Computed values

Calculations on Mg2O3H3Cl in R-3m, No. 166 with DFT (PBE) yield a net magnetization of 0.00 Bohr magnetons per atom.